DFT results

Task: estimate the rMS-RPBEl result for a sheet of ordered Hf0.5Ti0.5SSe in Pm (thickness 1 layer).
Answer: electron affinity 5.18 eV

Q: What does PBEsol give for a (010)-oriented strontium disulfide surface in C2/c (6.7 Å thick)?
A: The electron affinity is 2.78 eV.

Q: What does r²SCAN give for the (010) surface of NaO2Br in P21/c (17.0 Å film)?
A: The electron affinity is 2.49 eV.

Task: estimate the PBEsol result for the (11-20) surface of SnGeSeTe in R3m (8.4 Å film).
Answer: electron affinity 4.10 eV

Q: What does rVV10 give for a sheet of ordered MoS1.5Te0.5 in Pmc21 (2 layers thick) (remark: doubtful)?
A: The electron affinity is 5.65 eV.

Q: What does LDA give for a sheet of NbS2F2 in P-1 (thickness 1 layer)?
A: The electron affinity is 3.92 eV.

Q: What does rMS-RPBEl give for the (010) surface of RbGaP in C2/m (4.0 Å film)?
A: The electron affinity is 1.14 eV.

Task: estimate the LDA result for a sheet of chromium(III) chloride.
Answer: electron affinity 5.02 eV